Computed values

## SrAl2Sn2 (No. 164)
HSE06 results
calculated band gap E_g: 0.0 eV

## Li2PdBi (No. 216)
PBE results
ΔH_f: -0.5 eV/atom

## Na8Fe2O7 (No. 148)
r2SCAN results
ΔH_f: -1.5 eV/atom

## RbLiF2 (Fd-3m)
PBE results
calculated smallest direct gap: 4.77 eV

## Na2HgO2 (No. 139)
an optimally tuned hybrid with spin-orbit coupling results
calculated band gap E_g: 3.7 eV

## K4Cr5Se7S3 (No. 8)
r2SCAN results
ΔH_f: -1.1 eV/atom

## Mo(OH)3 (R3c)
r²SCAN+U+rVV10 results
net magnetic moment μ: 0.0 Bohr magnetons per atom

## MnFeBr4 (No. 18), element: Fe
r²SCAN+U+V results
average U value from linear response theory with r²SCAN: 5.02 eV
mean linear-response V (metal–ligand, r2SCAN): -0.03 eV

## Li2TiGeO5 (P4/nmm)
HSE06 results
calculated smallest direct gap: 5.85 eV

## SrFeN2 (No. 122)
r2SCAN results
calculated band gap E_g: 0.0 eV

## LiAl3Cr2O8 (No. 44), element: Li
r²SCAN+U results
average Li binding energy: 5.07 eV/atom
average potential vs. Li metal for complete Li removal: 5.07 V
(V_filled − V_empty)/V_empty for Li insertion: 0.8 %
ΔE vs. competing phases (all Li extracted): 142 meV per atom
average voltage for complete lithium deintercalation: 5.07 V

## Sr2FeTaO6 (No. 123)
r²SCAN+U results
maximum magnetic moment on an individual atom: 3.79 μ_B
μ_0M: 0.00 T
FM stabilisation energy against the most favourable competing order: -293 meV per magnetic atom

## GdPt8 (No. 166)
PBE results
mass per unit volume: 17.11 g/cc
energy above the lowest-energy combination of other phases: 113 meV per atom
cohesive energy E_c: 5.68 eV/atom
N(E_F): 0.93 per eV per atom

## NiMnF4 (No. 3)
r²SCAN+U results
mass per unit volume: 4.38 g/cc
energy above the lowest-energy combination of other phases: 67 meV per atom

## NaGaS2 (No. 23)
r²SCAN+rVV10 results
net magnetic moment μ: 0.0 Bohr magnetons per atom

## Na2MnO4 (No. 63)
r²SCAN+U results
volume: 13 Å^3/atom

## SbTeI (No. 12)
r²SCAN+D4 results
energy required to liberate iodine as a solid: 0.57 eV per I atom

## KAs2Te (No. 62)
r²SCAN+rVV10 results
ΔH_f: -0.5 eV/atom

## K2MgMo2O8·2H2O (No. 2)
G0W0 from r²SCAN, before the exciton results
one-shot GW bandgap before subtracting the exciton binding energy: 7.46 eV

## KLaRu2O6 (No. 155), transition: Curie
PBE linear response, mean field results
Curie temperature T_C in the mean-field approximation (linear-response method): 257 K

## Sr3Cr2H2O5 (No. 139)
PBE results
mass per unit volume: 4.68 g/cc
energy above the lowest-energy combination of other phases: 64 meV per atom
cohesive energy E_c: 4.68 eV/atom

## CuZnMn3O8 (No. 8)
PBE results
calculated band gap E_g: 0.5 eV

## CaBe2F6 (No. 3)
r2SCAN results
mass per unit volume: 2.84 g/cc
energy above the lowest-energy combination of other phases: 70 meV per atom
cohesive energy E_c: 5.36 eV/atom

## K2Y2H5 (No. 166)
PBE results
mass per unit volume: 2.54 g/cc
energy above the lowest-energy combination of other phases: 167 meV per atom
cohesive energy E_c: 2.74 eV/atom
N(E_F): 0.33 per eV per atom